* RbBaScWO6 (F-43m): r²SCAN average volume per atom 13.5 A^3/atom